GGA-PBEsol gives Lu-doped wurtzite GaN with Lu on 8.33% of cation sites ((0001) film, biaxial strain ε = -1%, one quasi-random cation arrangement in a Ga₄₄Lu₄N₄₈ cell) (remark: not checked against measurements) an ε11^S (static, ⊥ c) of 10.14 and an εzz (static, z ∥ c) at constant strain of 11.52.

r²SCAN+rVV10 predicts that Al-doped wurtzite Ga₀.₇₅Sc₀.₂₅N with Al on 16.7% of cation sites (zero stress, one Ga₂₈Sc₁₂Al₈N₄₈ special quasirandom structure (SQS)) (remark: not checked against measurements) has an ε11^S (static, ⊥ c) of 10.08 and an εzz (static, z ∥ c) at constant strain of 12.39.

HSE gives Zn-doped wurtzite BeO with Zn on 4.17% of cation sites (zero stress, one Be₄₆Zn₂O₄₈ special quasirandom structure (SQS)) (remark: not checked against measurements) an ε11^S (static, ⊥ c) of 6.87, an εzz (static, z ∥ c) at constant strain of 7.66, an in-plane optical dielectric constant (perpendicular to c) of 2.97 and an ion-clamped dielectric constant parallel to c of 3.02.

r²SCAN gives wurtzite GaN with O on 6.25% of the anion sites and compensating vacancies on 2.08% of the cation sites (stress-free, Ga47N45O3 cell) (remark: not checked against measurements) an ε11^S (static, ⊥ c) of 9.40 and an εzz (static, z ∥ c) at constant strain of 10.58.

LDA predicts that wurtzite GaN with 8.33% Zn and 8.33% Zr on the cation sublattice (zero stress, one Ga₄₀Zn₄Zr₄N₄₈ special quasirandom structure (SQS)) (remark: not checked against measurements) has an ε11^S (static, ⊥ c) of 10.65 and an εzz (static, z ∥ c) at constant strain of 13.29.

HSE predicts that Mg-doped wurtzite ZnO with Mg on 66.7% of cation sites (zero stress, one Mg₃₂Zn₁₆O₄₈ special quasirandom structure (SQS)) (remark: not checked against measurements) has an ε11^S (static, ⊥ c) of 6.13 and an εzz (static, z ∥ c) at constant strain of 7.29.

r²SCAN predicts that wurtzite AlN with In on 33.3% of the cation sites ((0001) film at +3% biaxial strain, one quasi-random Al32In16N48 cell) (remark: not checked against measurements) has an ε11^S (static, ⊥ c) of 9.90 and an εzz (static, z ∥ c) at constant strain of 11.24.

GGA-PBEsol predicts that B-doped wurtzite GaN with B on 8.33% of cation sites ((0001) film, biaxial strain ε = +1%, one quasi-random cation arrangement in a Ga₄₄B₄N₄₈ cell) (remark: not checked against measurements) has an ε11^S (static, ⊥ c) of 10.60 and an εzz (static, z ∥ c) at constant strain of 11.53.

r²SCAN+rVV10 gives wurtzite GaN with 25% Be and 25% Si on the cation sublattice (zero stress, one Ga₂₄Be₁₂Si₁₂N₄₈ special quasirandom structure (SQS)) (remark: not checked against measurements) an ε11^S (static, ⊥ c) of 9.90 and an εzz (static, z ∥ c) at constant strain of 10.71.

LDA predicts that wurtzite GaN with La on 33.3% of the cation sites ((0001) film at +3% biaxial strain, one quasi-random Ga32La16N48 cell) (remark: not checked against measurements) has an ε11^S (static, ⊥ c) of 18.60 and an εzz (static, z ∥ c) at constant strain of 21.27.

GGA-PBEsol predicts that wurtzite GaN with 12.5% Sr and 12.5% Ge on the cation sublattice (zero stress, one Ga₃₆Sr₆Ge₆N₄₈ special quasirandom structure (SQS)) (remark: not checked against measurements; the gap is narrow, which makes responses unsure) has an ε11^S (static, ⊥ c) of 11.89 and an εzz (static, z ∥ c) at constant strain of 12.77.

LDA predicts that Y-doped wurtzite GaN with Y on 8.33% of cation sites (zero stress, one Ga₄₄Y₄N₄₈ special quasirandom structure (SQS)) (remark: not checked against measurements) has an ε11^S (static, ⊥ c) of 10.31 and an εzz (static, z ∥ c) at constant strain of 11.78.